DFT results

bare CoSi2(111), ending in a Si-Co-Si trilayer versus amorphous SiO2 with 4.1 OH per nm², initial uptake of tricarbonyl(trimethylenemethane)ruthenium with no inhibitor, precursor supplied at 10 Pa by transition-state theory on optB88-vdW//r2SCAN+rVV10 (no better than guessing on published processes) (remark: r2SCAN+rVV10 missed its lab check on sticking probabilities; first steps on ideal surfaces, not a film's selectivity; one patch of a glass that a learned potential made; the limits are for a further step that takes 1 s or no time; the reference surface relaxed to a lower form; the slab has a lower form; this approach missed its lab check on selectivity; uptake on CoSi2(111) may be too high) → lower limit of the base-10 logarithm of the rate of uptake on CoSi2(111) relative to that on SiO2 at 250 °C 4.7, lower limit of the base-10 logarithm of the rate of uptake on CoSi2(111) relative to that on SiO2 at 350 °C 3.7, log10(r_CoSi2(111)/r_SiO2) upper bound (250 °C) 6.9, log10(r_CoSi2(111)/r_SiO2) upper bound (350 °C) 8.7